Si(100)-(2×1), with one F on each dimer atom, etch step (*Ge)2(*GeF)SiF + F(g) → (*Ge)(*GeF)SiF2 + *Ge• (F• breaking the Si-Ge back bond, from the Si side; Ge in place of three of the site's Si neighbours), 1.18 nm² cell by RPBE//r2SCAN+rVV10 (remark: not checked against measurements; its electronic state is in doubt) → reaction energy from the separated reactants to the product -3.57 eV
hydroxylated hexagonal La2O3(0001) surface with 10.0 OH/nm², reaction O-H* + O-Ta(NtBu)(NEt2)2* → (O)2Ta(NtBu)(NEt2)* + HNEt2 (later ligand exchange; following O-H* + Ta(NtBu)(NEt2)3 → O-Ta(NtBu)(NEt2)2* + HNEt2; the grafted Ta is bonded to one O and one OH of the surface), 1.20 nm² supercell by rev-vdW-DF2//r2SCAN+rVV10 (remark: not checked against measurements; may be largely strain; other bonds change too) → reaction energy to the separated products 1.01 eV, reaction energy to the adsorbed products, before desorption 0.14 eV, ΔE_des of the gaseous product 0.87 eV
H-covered Ge(110), reaction H* + H* → H2(g) (recombinative desorption) at two top atoms that face each other across a trough (Ge-H and Ge-H), 1.36 nm² cell by HSE06-D3(BJ)//r2SCAN+rVV10 (remark: not checked against measurements) → reaction energy to the separated products 1.74 eV, reaction energy to the adsorbed products, before desorption 1.69 eV, ΔE_des of the gaseous product 0.05 eV
Mo(NH3)P(PF3)4* → Mo(NH3)(PF3)4* + P* on the Mo/N-terminated β-Mo2N(001) surface by RPBE//rev-vdW-DF2 (remark: this method puts whole depositions too far uphill) → reaction energy at infinite separation of the adsorbed species 0.20 eV